DFT results

a short-circuited W(110)/HfO2(001)/W(110) capacitor with a polar Pca2_1 film (8 cation planes thick, bcc W strained to fit the film, abrupt single-domain model, polarization counted from cubic fluorite, with 1 O removed for each outermost cation at its top interface, polarized toward the top interface) was studied in LDA on r2SCAN+rVV10 geometries (remark: not checked against measurements; includes any change in the interface's reconstruction), where its uncorrected energy cost of removing oxygen from the stoichiometric interface, with O2 at 0 K as reference equals 5.09 eV per O removed.